compound & space group & system & theory & four-phonon contribution to the total scattering rate of heat-carrying phonons at 100 K (BTE, r2SCAN+U) [%] & r2SCAN+U BTE phonon MFP at 50% thermal conductivity accumulation at 100 K [nm] \\
\hline
ScV2O6 & Cm & temperature: 100 & r2SCAN+U & 4.8 & 60.9 \\